DFT results

[B2GP-PLYP-D3(BJ)//ωB97X-D3(BJ)] gas-phase dissociative ionization e⁻ + TaMe4 → TaMe3 + CH3⁺ + 2 e⁻ (remark: not checked against measurements; a structure keeps a stray imaginary mode; a ground state's spin is unsure): Eth (thermochemical, 0 K) = 12.82 eV
[r2SCAN+rVV10//rev-vdW-DF2] the reaction Ti(CH3CH(CH3)O)N* + H* → TiN* + CH3CH(CH3)OH* on N/Ti-terminated TiN(100) (remark: this method puts whole depositions too far uphill): surface reaction energy ΔE, each adsorbate in its own cell = 1.77 eV
[PBE0-D3(BJ)//ωB97X-D3(BJ)] dissociative electron capture by gaseous MoSCl2 to give MoSCl + Cl⁻ (remark: not checked against measurements): Eth (thermochemical, 0 K) = 0.59 eV
[transition-state theory on optB88-vdW//r2SCAN+rVV10] H-terminated Si0.5Ge0.5(100)-(2×1) (one H per dimer atom), reaction Ge-H* + PH3 → Ge-PH2* + H2, 1.22 nm² cell, gas at 10 Pa (remark: r2SCAN+rVV10 missed its lab check on sticking probabilities; one random arrangement of the alloy; with estimated vibrations): log10(r_net / s⁻¹) per site at 150 °C, competing reactions neglected = -18.7, log10(r_net / s⁻¹) per site at 250 °C, competing reactions neglected = -14.9, log10(r_net / s⁻¹) per site at 350 °C, competing reactions neglected = -12.3, log10(r_net / s⁻¹) per site at 450 °C, competing reactions neglected = -10.4
[r2SCAN+rVV10] β-ZrF4(-111) surface, reaction Zr(acac)* + F* + Hacac(g) → Zr(acac)2* + HF(g) at a top Zr atom (originally bonded to 6 F), 1.80 nm² cell (remark: not checked against measurements): reaction energy of the ligand's uptake = 0.01 eV
[ωB97M-V/C-PCM//B3LYP-D4] breaking of the Hf-O bond in a cluster model of HfO2, Hf(OH)3-OHf(OH)3, on reaction with F⁻ in the aqueous phase, no further explicit waters, etchant at 1 mol/L, a path on which the metal first binds the new group (remark: this method missed its lab check; the metal has fewer neighbors than in many solids, so may react far more easily than its film; the metal may hold too few waters; with so few waters the separated reactants lie too high, so the etchant seems too reactive; ωB97M-V's barriers on metals are below measured ones; forms with a further bridge, which can be much lower, were left out): Gibbs energy of activation at 25 °C taken as the largest increase from the reactants or any preceding minimum = 135.0 kJ mol⁻¹, log10 of the per-bond transition state theory rate in s⁻¹ at 25 °C in 1 M etchant = -10.9
[transition-state theory on rev-vdW-DF2//r2SCAN+rVV10 (no better than guessing on published processes)] clean Ru(0001) vs. amorphous SiO2 with 4.1 OH/nm², initial uptake of (2,4-dimethylpentadienyl)(ethylcyclopentadienyl)ruthenium after the inhibitor acetylacetone (enol) (100 Pa; a full layer wherever it stays), precursor at 10 Pa (remark: this method missed its lab check on sticking probabilities; first steps on ideal surfaces, not a film's selectivity; one patch of a glass that a learned potential made; the slab has a lower form; this approach missed its lab check on selectivity; uptake on Ru(0001) may be too high; uptake on SiO2 is rough): log10 of the uptake selectivity for Ru(0001) over SiO2 (ratio of rates) at 250 °C = -3.4, log10 of the uptake selectivity for Ru(0001) over SiO2 (ratio of rates) at 350 °C = -3.8
[r2SCAN] GaN, interstitial hydrogen complexed with a nitrogen interstitial (H_i–N_i), charge 0, C1 symmetry, local vibrational mode: the highest of 8, mainly a stretch of N-H: anharmonic fundamental frequency in the independent-mode approximation = 3089 cm⁻¹, ν_anh(0→2) = 5992 cm⁻¹, anharmonic fundamental ν01 after H → D isotopic substitution = 2290 cm⁻¹, anharmonic H/D frequency ratio = 1.349, relative frequency shift due to anharmonicity Δν_anh/ν_harm = -5.5 %
[r2SCAN] Ru_i in amorphous Ti42C17N41, relaxed from the largest voids, mean over sites (remark: a learned potential made the glass): net Bader charge on Ru in the relaxed resting position = 0.18 e, Bader atomic volume of Ru in the relaxed resting position = 17.5 Å³, Ru magmom, relaxed site = 0.0 Bohr magnetons, dNN of Ru at its relaxed site = 2.05 Å
[rev-vdW-DF2] dissociation of Ta(NH3)F* into Ta(NH3)* and F* on N-terminated ε-TaN(10-11) (remark: this method puts whole depositions too far uphill): surface reaction energy ΔE, each adsorbate in its own cell = 0.27 eV
[RPBE ΔSCF on r2SCAN+rVV10 geometries] Ru(0001), with a quarter layer of O in hcp hollows (2×2), Si atom (bonded to 4 Cl) of intact adsorbed SiCl4, coverage 0.99 per nm² (remark: not checked against measurements; at best metastable, as a reacted form is lower): EB(Si 2p3/2) + Φ(adsorbate-free surface) − EB(Si 2p3/2 of Si bonded to 4 Cl in gas-phase SiCl4) = -1.75 eV
[HSE06 on r2SCAN geometries] a-In-Ga-O (cation ratio In:Ga = 1:5), O atom (bonded to 3 Ga; 3.63 Å from the defect) at interstitial H (charge +1; as a hydroxyl; nearest metals Ga at 2.5 Å, Ga at 2.5 Å, Ga at 2.7 Å, Ga at 2.8 Å and Ga at 3.1 Å) (remark: such values missed their lab check; a learned potential made the glass): ¹⁷O quadrupole coupling constant (C_Q) = 6.14 MHz
[HSE06] H_i near the Si3N4/GaN interface, both polar faces of GaN, 1.8 Å into the amorphous Si3N4 from interface 2, the N face, (000-1), of GaN against Si3N4, bonded to 1 N at charge +1, bonded to 1 Si at charge -1 (remark: one site in one model): net spin magnetic moment in charge state +1 = 0.00 Bohr magnetons, length of the shortest bond formed by the H atom, with N, charge state +1 = 1.012 Å, partial charge of the hydrogen atom from intrinsic atomic orbitals, charge state +1 = 0.31 e
[r2SCAN] low-density a-InGaZnO4 model with ρ = 5.53 g·cm⁻³, In atom (bonded to 5 O at 2.06 to 2.41 Å), defect-free, quenched sample 7 (remark: such values missed their lab check, which had only other elements; a learned potential made the glass): ¹¹⁵In nuclear quadrupole coupling constant (C_Q) = 132 MHz, electric-field-gradient (EFG) asymmetry η = 0.86
[DD-RSH-CAM] ZrSiO4 (space group I4_1/amd, no. 141), arsenic replacing silicon (As_Si) (remark: this method missed its lab check): q_max (stable charge states) = 1 e, lowest stable net charge = -1 e
[LAK] interstitial F in a stack of a-Al2O3 between W(110) electrodes, O-enriched by 6.2 per nm², 1.8 Å from the electrode's outer plane at interface 1, 8.8×10¹³ per cm² (remark: one site in one model; not checked against measurements): defect formation energy at the electrode Fermi level, referenced to F2 molecules = -4.33 eV